First-principles data

When TaTiW2 (Fm-3m) is calculated with PBEsol, the ΔHf is -0.02 eV/atom.
When W4MoN5 (P-6m2) is calculated with vdW-DF-C09, the ΔHf is -0.60 eV/atom.
When cuprostibite (dicopper antimonide) is calculated with PBEsol, the ΔHf is 0.01 eV/atom. Experiment gives Cu2Sb (P4/nmm) a formation enthalpy of -12.6 kJ/mol, or -0.0435 eV/atom (γ).
When the Ti-Ga-Al compound TiGa2Al3 (P-4m2) is calculated with SevenNet-0 (machine-learned potential), the ΔHf is -0.26 eV/atom.
When Ga2SbBi (I-42d) is calculated with r2SCAN+D4 (remark: doubtful: it includes the strain energy of another functional's geometry), the ΔHf is -0.10 eV/atom.
When ordered Sr0.75Ca0.25S (Pm-3m) is calculated with SevenNet-l3i5+D3(BJ) (machine-learned potential), the ΔHf is -2.30 eV/atom.
We ran optB86b-vdW on ScRu3C (Pm-3m) and found that its ΔHf is -0.29 eV/atom.
We ran MACE-MPA-0 (machine-learned potential) on the La-Mg-Zn compound LaMgZn2 (Amm2) (remark: doubtful: it relaxed to a cell whose proportions differ from the given one's by over 8%) and found that its ΔHf is -0.21 eV/atom.
When Co2GaGe2 (P-3m1) is calculated with RPA@r2SCAN, the ΔHf is -0.13 eV/atom.
When YNiB2 (Amm2) is calculated with HSE06, the ΔHf is -0.33 eV/atom.
We ran HSE06 on the Y-Zr-Al compound Y2ZrAl6 (P6/mmm) (remark: doubtful: it includes the strain energy of another functional's geometry) and found that its ΔHf is -0.54 eV/atom.
When Y2NBi (P4/nmm) is calculated with HSE06, the ΔHf is -1.46 eV/atom.
We ran PBEsol on beryllium monosulfide (P4_2/mnm) and found that its ΔHf is -1.05 eV/atom. Experiment gives BeS (sphalerite, F-43m) a formation enthalpy of -56.1 kcal/mol, or -1.22 eV/atom (powder).
When the La-Zn-Ni-Al compound La2Zn3NiAl2 (P3m1) is calculated with HSE06 (remark: doubtful: it includes the strain energy of another functional's geometry), the ΔHf is -0.42 eV/atom.
We ran AM05 on ordered ZnS0.4Se0.2Te0.4 (R3m) (remark: doubtful: it includes the strain energy of another functional's geometry) and found that its ΔHf is -0.42 eV/atom.
We ran r2SCAN on Rb2KIrBr6 (Fm-3m) and found that its ΔHf is -1.44 eV/atom.